Simulation summary

| crystal | system | functional | remark | result |
|---|---|---|---|---|
| C on O's site with added H near the interface of amorphous SiO2 on amorphous InGaZnO4 | 6.7 Å into the amorphous InGaZnO4 from interface 2 | DFT (r2SCAN) | one site in one model; includes a wider rearrangement of the stack; an unsure charge correction; not checked against measurements | binding energy of H relative to a free H atom (positive if bound), charge state +4 before and after binding 2.01 eV |
| Si on Ga's site with added H near the interface of Al2O3 on GaN(0001) | 0.9 Å deep in GaN, interface 1, Ga-face (0001) GaN/Al2O3 | hybrid DFT (HSE06) | one site in one model; the passivant doesn't stay bonded at the defect; not checked against measurements | binding energy of H relative to a free H atom (positive if bound), charge state +1 before and after binding -0.33 eV; E_bind(H) (relative to the isolated atom, εF at the VBM of GaN, positive if exothermic) 3.92 eV; binding energy with respect to free atomic hydrogen for a mid-gap Fermi level in GaN (positive means favourable) 2.31 eV |
| La on Si's site with added H near the interface of nitrided SiO2 on the polar faces of 4H-SiC | 2.9 Å into the 4H-SiC from interface 1, the Si face, (0001), of 4H-SiC against nitrided SiO2 | HISS | one site in one model; not checked against measurements | binding energy of H relative to a free H atom (positive if bound), charge state +1 before and after binding 2.38 eV; binding energy of H relative to a free H atom (positive if bound), charge state 0 before and after binding 2.15 eV; binding energy of H relative to a free H atom (positive if bound), charge state -1 before and after binding 0.79 eV; binding energy relative to an isolated H atom with the Fermi level at midgap of 4H-SiC (positive = bound) 1.62 eV; H removal energy referenced to the free atom at EF = Ev + Eg of 4H-SiC (positive if bound) 0.79 eV |
| near-interface C_O after H addition in a stack of amorphous Al2O3 on (001)-oriented bixbyite In2O3 | at a depth of 0.4 Å in amorphous Al2O3 from interface 1 | hybrid DFT (HSE06) | one site in one model; includes a wider rearrangement of the stack; not checked against measurements | binding energy of H relative to a free H atom (positive if bound), charge state +3 before and after binding 3.10 eV; binding energy of H relative to a free H atom (positive if bound), charge state +2 before and after binding 2.85 eV; binding energy of H relative to a free H atom (positive if bound), charge state +1 before and after binding 2.85 eV; binding energy of H relative to a free H atom (positive if bound), charge state 0 before and after binding 3.83 eV |